Computed values

MgCdZn2Be4Te8 (P-4) / a fit to the RPA's screening (on r²SCAN's bands) / range-separation parameter 1.17 Å⁻¹